{"formula": "Ba4In2Te2Se5", "sg": "No. 127", "xc": "r²SCAN+rVV10", "conduction-band effective mass [m₀]": 2.20}
{"formula": "PbMgFe2O6", "sg": "No. 146", "xc": "r²SCAN+U", "conduction-band effective mass [m₀]": 0.43}
{"formula": "K2NbI2Br4", "sg": "C2/m", "xc": "r²SCAN+rVV10", "conduction-band effective mass [m₀]": 2.20}
{"formula": "C6H10N18O4", "sg": "No. 14", "xc": "r²SCAN+rVV10", "conduction-band effective mass [m₀]": 18.00}
{"formula": "C14H18Br2I2N2", "sg": "P-1", "xc": "r²SCAN+rVV10", "conduction-band effective mass [m₀]": 45.00}
{"formula": "CsTl2PbBr5", "sg": "No. 71", "xc": "r²SCAN+rVV10", "conduction-band effective mass [m₀]": 0.35}
{"formula": "MgNiSnO(PO4)2", "sg": "No. 62", "xc": "r²SCAN+U", "conduction-band effective mass [m₀]": 0.52}
{"formula": "Ba3SnTeS4", "sg": "No. 63", "xc": "r²SCAN+rVV10", "conduction-band effective mass [m₀]": 0.55}
{"formula": "Ba2YTaS6", "sg": "Fm-3m", "xc": "r²SCAN+rVV10", "conduction-band effective mass [m₀]": 0.35}
{"formula": "Na3Ho2ErS6", "sg": "No. 12", "xc": "DFT (r2SCAN)", "conduction-band effective mass [m₀]": 0.54}
{"formula": "Rb2AgFeBr6", "sg": "No. 225", "xc": "r²SCAN+U+rVV10", "conduction-band effective mass [m₀]": 0.96}
{"formula": "Tl2BaP4O12", "sg": "No. 82", "xc": "DFT (r2SCAN)", "conduction-band effective mass [m₀]": 1.70}
{"formula": "Tl2BaWF8", "sg": "No. 2", "xc": "r²SCAN+U", "conduction-band effective mass [m₀]": 19.00}
{"formula": "Ca3MgNp2N6", "sg": "No. 12", "xc": "DFT (r2SCAN)", "conduction-band effective mass [m₀]": 0.85}
{"formula": "hauerite (MnS2)", "sg": "Pa-3", "xc": "DFT (r2SCAN)", "conduction-band effective mass [m₀]": 2.80}
{"formula": "Cs2KFeCl6", "sg": "No. 225", "xc": "r²SCAN+U+rVV10", "conduction-band effective mass [m₀]": 29.00}
{"formula": "CsKAuP", "sg": "No. 11", "xc": "r²SCAN+rVV10", "conduction-band effective mass [m₀]": 0.35}
{"formula": "BaAs", "sg": "No. 71", "xc": "r²SCAN+rVV10", "conduction-band effective mass [m₀]": 0.47}
{"formula": "Sm2Mo4O15", "sg": "No. 2", "xc": "DFT (r2SCAN)", "conduction-band effective mass [m₀]": 22.00}
{"formula": "LiAgMnI4", "sg": "No. 82", "xc": "r²SCAN+U+rVV10", "conduction-band effective mass [m₀]": 1.00}
{"formula": "MnTiO3", "sg": "P-1", "xc": "r²SCAN+U", "conduction-band effective mass [m₀]": 4.70}
{"formula": "InBr2Cl", "sg": "No. 5", "xc": "r²SCAN+rVV10", "conduction-band effective mass [m₀]": 0.46}
{"formula": "Eu2Zn(BO3)2", "sg": "C2/m", "xc": "DFT (r2SCAN)", "conduction-band effective mass [m₀]": 0.55}
{"formula": "CuAlSe2", "sg": "No. 84", "xc": "r²SCAN+rVV10", "conduction-band effective mass [m₀]": 0.73}
{"formula": "CuNb2O6", "sg": "No. 12", "xc": "DFT (r2SCAN)", "conduction-band effective mass [m₀]": 4.10}
{"formula": "K2Pt(OH)6", "sg": "P-3", "xc": "r²SCAN+rVV10", "conduction-band effective mass [m₀]": 2.30}
{"formula": "Cu2MnGeTe2S2", "sg": "No. 5", "xc": "DFT (r2SCAN)", "conduction-band effective mass [m₀]": 0.33}
{"formula": "C20H12Ag2O4", "sg": "No. 15", "xc": "r²SCAN+rVV10", "conduction-band effective mass [m₀]": 14.00}
{"formula": "Sm3BiO3", "sg": "No. 12", "xc": "DFT (r2SCAN)", "conduction-band effective mass [m₀]": 1.60}
{"formula": "Mn3Fe2O8", "sg": "No. 12", "xc": "r²SCAN+U", "conduction-band effective mass [m₀]": 1.50}
{"formula": "C10H8CaCuO11", "sg": "C2/c", "xc": "r²SCAN+rVV10", "conduction-band effective mass [m₀]": 12.00}
{"formula": "LiAc4PtO8", "sg": "No. 65", "xc": "DFT (r2SCAN)", "conduction-band effective mass [m₀]": 5.60}